- LuOCl (P-3m1, #164): GW (G0W0 from r2SCAN) calculated bandgap energy 7.01 eV
- Rb2LiInF6 (Fm-3m): HSE06 calculated bandgap energy 7.79 eV
- (NH4)2WCl6 (Fm-3m, #225): r2SCAN+rVV10 calculated bandgap energy 0.29 eV
- K2Sc4O7 (P-31m, #162): PBE calculated bandgap energy 4.20 eV
- BaMg2P2 (I4/mmm, #139): HSE06 calculated bandgap energy 1.31 eV
- Sr2LuTaO6 (C2/m, #12): HSE06 calculated bandgap energy 5.40 eV
- BaAgCuS2 (P4/nmm, #129): HSE06 calculated bandgap energy 1.67 eV
- Na2CdO2 (Pbcn, #60): HSE06 calculated bandgap energy 2.39 eV
- LaY3O6 (R3, #146): PBE calculated bandgap energy 4.25 eV
- Mn2Fe3CoB2 (Amm2, #38): r2SCAN calculated bandgap energy 0.00 eV
- CdBe4S5 (I-4m2): PBE calculated bandgap energy 2.83 eV
- ordered AuI0.25Cl1.75 (P1, #1): HSE06 calculated bandgap energy 1.71 eV
- Na3LaMg6As6 (R-3, #148): r2SCAN calculated bandgap energy 1.58 eV
- Cs2Se (Fm-3m, #225): an optimally tuned hybrid with spin-orbit coupling calculated bandgap energy 3.77 eV
- Rb2LaClF4 (P4/mmm): DD-r2SCANH with spin-orbit coupling calculated bandgap energy 9.05 eV
- Cs2SiF6 (Fm-3m, #225): DD-r2SCANH with spin-orbit coupling calculated bandgap energy 13.29 eV
- Cs2PbHgF6 (Fm-3m, #225): r2SCANh calculated bandgap energy 3.38 eV
- LiSrScF6 (P-31c, #163): evGW0 calculated bandgap energy 12.64 eV
- K2Ag2GeS4 (Fddd, #70): r2SCAN+rVV10 calculated bandgap energy 2.11 eV
- K2CuP (Cmcm, #63): DD-r2SCANH with spin-orbit coupling calculated bandgap energy 2.32 eV
- LiCaVO4 (Cmcm): r2SCAN calculated bandgap energy 3.98 eV
- tetragonal LiYO2 (I41/amd): DD-r2SCANH with spin-orbit coupling calculated bandgap energy 7.32 eV
- NaO2 (Pnnm, #58): r2SCAN+rVV10 calculated bandgap energy 0.80 eV
- PaCl4F (Cc): HSE06 calculated bandgap energy 3.89 eV
- Pb3Se2Br2 (C2/m, #12): HSEsol calculated bandgap energy 1.57 eV [measured: Pb3Se2Br2 (cubic): band gap = 1.48 eV]
- YRhPb (P-62m, #189): r2SCAN calculated bandgap energy 0.00 eV
- LiCu3O4 (C2/m, #12): r2SCAN+rVV10 calculated bandgap energy 0.00 eV
- Sr2GaTaO6 (I4/m): HSE06 calculated bandgap energy 5.74 eV
- Hg7O6F2 (P-1, #2): r2SCAN+D4 calculated bandgap energy 1.55 eV
- MgInPTe (Cc): HSEsol calculated bandgap energy 2.19 eV
- Sb2S3 (Cm): HSE06 calculated bandgap energy 1.25 eV [measured: Sb2S3 (antimonite, Pnma): band gap = 1.7 eV]
- ordered Ba0.5Sr0.5O (R-3m, #166): HSE06 calculated bandgap energy 3.98 eV